ordered W0.25Mo0.75Te2 [Imm2, No. 44], under 4.5 GPa; r2SCAN (remark: doubtful); average electron effective mass 0.43 m_e
Sb4S3Se3 [Pm]; PBE+D3(BJ); average electron effective mass 0.46 m_e
BeHg2Mg2Te5 [R3m, No. 160]; PBEsol+D3(BJ); average electron effective mass 0.09 m_e
AuCu5Br6 [P3m1, No. 156]; LDA; average electron effective mass 0.14 m_e
ordered AlP0.875As0.125 [R3m, No. 160]; r2SCAN; average electron effective mass 0.33 m_e
Cd2ZnTe3 [Imm2, No. 44], -3% isotropic strain within the (010) plane; PW91; average electron effective mass 0.07 m_e
Pb2ZrTiO6 [Pmm2]; PBE (remark: doubtful); average electron effective mass 1.17 m_e
Ga3PAsSb [Imm2], -1.2% uniaxial strain along [001]; PBE+D3; average electron effective mass 0.05 m_e
SnSi6C7 [R3m, No. 160], -2.25% [0001] uniaxial strain; GFN1-xTB (tight binding); average electron effective mass 0.60 m_e
beta-K2SO4-type Ba2SiO4, under 1.5 GPa; PBE; average electron effective mass 0.67 m_e
Bi2ScSbTe6, two-dimensional structure; PBEsol (remark: doubtful); average electron effective mass 0.24 m_e
InGa3O6 [R3], +1.5% biaxial strain in the (0001) plane; WC; average electron effective mass 0.20 m_e